DFT results

C–O bond scission in cyclo[CH(O)CHCHCHCH]* to give C5H5* and O* on Pt(111); RPBE//rev-vdW-DF2 (remark: not checked against measurements); ΔE of reaction with adsorbates at infinite separation: -0.06 eV
reaction Ta(NH3)Cp2* → Ta(NH3)(Cp)* + (Cp)* on N-terminated ε-TaN(10-11); r2SCAN+rVV10//rev-vdW-DF2 (remark: this method puts whole depositions too far uphill); ΔE of reaction with adsorbates at infinite separation: -0.88 eV
HI* decomposition to H* + I* on Si-terminated ZrSi$_2$(021) (axis convention c < a < b); RPBE//rev-vdW-DF2 (remark: not checked against measurements); ΔE of reaction with adsorbates at infinite separation: -1.84 eV
reaction of adsorbed AlI$_3$ with adsorbed CuI to form adsorbed AlI$_4$ and an adsorbed copper atom on Al/Cu-terminated η2-CuAl(001), with cell axes ordered b < c < a; rev-vdW-DF2 (remark: this method puts whole depositions too far uphill); ΔE of reaction with adsorbates at infinite separation: 0.39 eV
reaction C2H6* → 2 CH3* on Mo/Si-terminated tetragonal MoSi2(110); r2SCAN+rVV10//rev-vdW-DF2 (remark: not checked against measurements); ΔE of reaction with adsorbates at infinite separation: 0.49 eV
otherwise clean 2×1 surface of fully strained Si$_{0.5}$Ge$_{0.5}$(001) on Si, in-plane strain −2.0%, reaction SnH2* → SnH* + H* (decomposition of an adsorbed fragment; the group's H moves to a surface Ge atom that is bonded to its site) bridging neighbouring atoms of two dimers in one row (Si and Si), surface cell area 2.36 nm²; r2SCAN+rVV10 (remark: not checked against measurements; a state with two lone dangling bonds may have a lower, spin-polarized form; one random arrangement of the alloy); reaction energy: -0.19 eV
hydroxylated bixbyite Y2O3(111), with 3.1 bridging OH per nm², etch step *Y + *OH + HF(g) + HF(g) → *Y-F + HF(g) + H2O(g) (HF turning OH into H2O, with a second HF as the proton's relay), surface unit cell of 1.94 nm²; HSE06-D3(BJ)//r2SCAN+rVV10 (remark: not checked against measurements); ΔE$_{rxn}$ (separated reactants → separated products): -0.60 eV
step NH$_3$* + O* → NH$_2$* + OH* on NiAl(100) with Al termination; optB88-vdW//rev-vdW-DF2 (remark: not checked against measurements); ΔE of reaction with adsorbates at infinite separation: -0.52 eV
surface reaction C$_2$H$_5$(ads) + O(ads) → C$_2$H$_4$(ads) + OH(ads) on Rh(100); optB88-vdW//rev-vdW-DF2 (remark: not checked against measurements); ΔE of reaction with adsorbates at infinite separation: -0.47 eV
surface reaction CHCHCHCCH(ads) + O(ads) → CHCCHCHC(ads) + OH(ads) on Cu(111); RPBE//rev-vdW-DF2 (remark: not checked against measurements); ΔE of reaction with adsorbates at infinite separation: -0.06 eV
otherwise clean InP(110), reaction Ga(C2H5)2* → GaC2H5* + H* + C2H4(g) (β-hydride elimination; the group's β H atom goes to a surface In atom that is bonded to its site) at two bonded surface atoms (In-H and P-Ga(C2H5)2), 1.47 nm² cell; r2SCAN+rVV10 (remark: not checked against measurements); overall reaction energy, products separated: 1.94 eV; energy of reaction to the adsorbed products (desorption not included): 1.58 eV; energy needed to release the adsorbed product into the gas phase: 0.35 eV
the reaction Ti(CH3CH(CH3)O)4* → Ti(CH3CH(CH3)O)3(CH3C(CH3)O)* + H* on Si/Ti-terminated Ti5Si3(0001); r2SCAN+rVV10//rev-vdW-DF2 (remark: this method puts whole depositions too far uphill; run without spin, with rev-vdW-DF2's change with spin added; the program warned about an electronic state); ΔE of reaction with adsorbates at infinite separation: -0.54 eV
the reaction CH3OH* → CH3O* + H* on Mo(321) precovered with 3.0 (CH3)3CN per nm², 1.67 nm² cell; RPBE//rev-vdW-DF2 (remark: not checked against measurements; the layer has a lower arrangement that the search missed; the search may have missed a lower arrangement of the layer); ΔE of reaction with adsorbates at infinite separation: -1.58 eV
SiI$_3$N(CH$_3$)$_2$(ads) → N(CH$_3$)$_2$(ads) + SiI$_3$(ads) on HfSi(210) (Si termination, cell axes b < c < a); r2SCAN+rVV10//rev-vdW-DF2 (remark: not checked against measurements; an adsorbate has partly split); ΔE of reaction with adsorbates at infinite separation: -0.40 eV
the reaction CH* → C* + H* on Ni-terminated δ-Ni2Si(100) (axes b < a < c) precovered with 13.4 Si per nm², 1.05 nm² cell; RPBE//rev-vdW-DF2 (remark: not checked against measurements; the surface itself rearranges); ΔE of reaction with adsorbates at infinite separation: 0.54 eV
non-crystalline SiO$_2$ bearing 4.1 surface OH groups per nm², reaction O-H* + O-Ta(OEt)4* → (O)2Ta(OEt)3* + EtOH (later ligand exchange; following O-H* + Ta(OEt)5 → O-Ta(OEt)4* + EtOH; the grafted Ta is bonded to one O and one OH of the surface), 1.45 nm² surface cell; HSE06-D3(BJ)//r2SCAN+rVV10 (remark: not checked against measurements; one patch of a glass that a learned potential made); energy of reaction including desorption of the gaseous product: 0.66 eV; reaction energy to separated products at the most favourable site found: 0.59 eV; energy change to the adsorbed products, before desorption: -0.23 eV; energy change on desorption of the product molecule (adsorbed → gas): 0.89 eV
Al(CH$_2$CHCH$_2$)(C$_2$H$_5$)$_2$* → Al(C$_2$H$_5$)$_2$* + CH$_2$CHCH$_2$* on Al-terminated Ni$_2$Al$_3$(10$\bar{1}$1); optB88-vdW//rev-vdW-DF2 (remark: this method puts whole depositions too far uphill); ΔE of reaction with adsorbates at infinite separation: -0.41 eV
adsorbed Al(CH$_3$)Cl → adsorbed Al(CH$_3$) + adsorbed Cl on θ-CuAl$_2$(101) with Al/Cu termination; r2SCAN+rVV10//rev-vdW-DF2 (remark: this method puts whole depositions too far uphill); ΔE of reaction with adsorbates at infinite separation: -0.14 eV
clean Si(111) (2×2) surface with adatoms and rest atoms, etch step XeF2(g) → F (on 1 Si) + XeF (on 1 Si) (XeF2 breaking its Xe-F bond), surface unit cell of 1.54 nm²; RPBE//r2SCAN+rVV10 (remark: not checked against measurements); reaction energy from the separated reactants to the product: -3.63 eV
AlH(CH$_3$)$_2$* → AlH(CH$_3$)* + CH$_3$* on CH$_3$-precovered (6.6 nm⁻²) Al/Co-terminated CoAl(110), 0.91 nm² surface supercell; optB88-vdW//rev-vdW-DF2 (remark: this method puts whole depositions too far uphill; the layer rearranges into a higher form than its reference, and a lower one may exist); ΔE of reaction with adsorbates at infinite separation: 0.27 eV
GeSe$_2$ in the amorphous state, reaction Ge-Se + NH3 → Ge-NH2 + H-Se of one molecule with one Ge-Se bond, one typical bond, r = 2.35 Å, θ(Ge–Se–Ge) = 107°, nearest neighbors of attacked Ge: 4 Se, of leaving Se: 2 Ge; PBE0-D3(BJ) on r2SCAN+rVV10 geometries (remark: the same calculation in r2SCAN+rVV10 missed its lab check on reaction energies; a learned potential made the glass); E(product) − E(empty glass) − E(free molecule): 0.79 eV
surface reaction CH$_3$CH$_2$CH$_2$_ads → CH$_3$CHCH$_2$_ads + H_ads on CoSi$_2$(110), Co/Si termination; r2SCAN+rVV10//rev-vdW-DF2 (remark: not checked against measurements); ΔE of reaction with adsorbates at infinite separation: -0.18 eV
ALD surface step N$_2$H$_4$* + F* → NH$_2$NH* + HF* on Ru(0001) with 11.8 nm⁻² of preadsorbed F, 1.02 nm² surface supercell; rev-vdW-DF2 (remark: not checked against measurements; an adsorbed state may be short-lived); ΔE of reaction with adsorbates at infinite separation: -0.07 eV
Si$_2$H$_6$(ads) → SiH$_3$SiH$_2$(ads) + H(ads) on Si-terminated TaSi$_2$(10$\bar{1}$2), CH$_3$-precovered at 7.9 nm⁻², 1.53 nm² surface supercell; RPBE//rev-vdW-DF2 (remark: not checked against measurements; the surface itself rearranges; an adsorbed state may be short-lived; it may split as it lands; the layer rearranges into a higher form than its reference, and a lower one may exist; the layer has a lower arrangement that the search missed); ΔE of reaction with adsorbates at infinite separation: -0.14 eV
GeS$_2$ in the amorphous state, reaction Ge-S + HCl → Ge-Cl + H-S of one molecule with one Ge-S bond, single 2.34 Å bond picked for low TS energy, attacked Ge 2-fold coordinated by S, leaving S 2-fold coordinated by Ge, bond angle at that S 83°; r2SCAN on r2SCAN+rVV10 geometries (remark: the same calculation in r2SCAN+rVV10 missed its lab check on reaction energies; a learned potential made the glass); E(product) − E(empty glass) − E(free molecule): -0.42 eV
amorphous WO3, reaction W-O + HBr → W-Br + H-O of one molecule with one W-O bond, at one 2.02 Å bond picked for a low transition state, with the attacked W bonded to 5 O, and the leaving O to 2 W at an angle of 145° to the bond; r2SCAN+rVV10 (remark: this method missed its lab check on reaction energies; a learned potential made the glass; other bonds change too; its cells are open ones, with large voids; the search is unsure in glasses with a metal; the molecule splits at another bond first; the attacked bond doesn't fully break); E(product) − E(empty glass) − E(free molecule): -0.86 eV
reaction Al(N(CH3)2)* → Al* + N(CH3)2* on Al-terminated D023-ZrAl3(110); RPBE//rev-vdW-DF2 (remark: this method puts whole depositions too far uphill); ΔE of reaction with adsorbates at infinite separation: -0.58 eV
MgF2(110), ligand transfer F* + B(CH3)3 → CH3* + BF(CH3)2, which hands CH3 to a top Mg atom (originally bonded to 5 F), 1.58 nm² cell; HSE06-D3(BJ)//r2SCAN+rVV10 (remark: not checked against measurements; the product has a lower form); ΔE$_{rxn}$ (separated reactants → separated products): 2.33 eV; energy of the desorbed gaseous product relative to its adsorbed state: 1.08 eV
monoclinic HfO$_2$($\bar{1}$11) slab with a hydroxylated surface, OH densities 2.3 per nm² (terminal) and 2.3 per nm² (bridging), etch step HF(g) → F (on 1 Hf) + H (on 1 O), with the surface's H-O formed, and O-H parted (HF splitting its H-F bond, starting over Hf and O), surface unit cell of 1.31 nm²; RPBE//r2SCAN+rVV10 (remark: not checked against measurements); reaction energy from the separated reactants to the product: -1.17 eV
reaction Si(CH3)(N(C(CH3)(NCH(CH3)2))(CH(CH3)2))* → SiN(C(CH3)(NCH(CH3)2))(CH(CH3)2)* + CH3* on Co(0001); RPBE//rev-vdW-DF2 (remark: not checked against measurements); ΔE of reaction with adsorbates at infinite separation: -0.07 eV
non-crystalline Ta$_2$O$_5$ bearing 4.7 surface OH groups per nm², reaction O-H* + O-Hf(C5H5)(NMe2)2* → (O)2Hf(C5H5)(NMe2)* + HNMe2 (later ligand exchange; following O-H* + HfCp(NMe2)3 → O-Hf(C5H5)(NMe2)2* + HNMe2; the grafted Hf is bonded to one O of the surface), 1.27 nm² surface cell; HSE06-D3(BJ)//r2SCAN+rVV10 (remark: not checked against measurements; one patch of a glass that a learned potential made; the starting surface has a lower form); energy of reaction including desorption of the gaseous product: 0.35 eV; reaction energy to separated products at the most favourable site found: 0.04 eV; energy change to the adsorbed products, before desorption: -0.69 eV; energy change on desorption of the product molecule (adsorbed → gas): 1.04 eV
WSi$_2$(112) surface reaction SiH$_3$Cl* → SiH$_2$Cl* + H* (tetragonal structure, Si-terminated slab, 9.6 at./nm² of preadsorbed Si), 1.24 nm² surface supercell; RPBE//rev-vdW-DF2 (remark: not checked against measurements; the surface itself rearranges); ΔE of reaction with adsorbates at infinite separation: -0.90 eV